First-principles data

TaZnAl2 (I-4m2) by HSE (remark: doubtful: it includes the strain energy of another functional's geometry) -> formation energy -0.22 eV/atom
InGa3As2Sb2 (R3m) by r²SCAN -> formation energy -0.27 eV/atom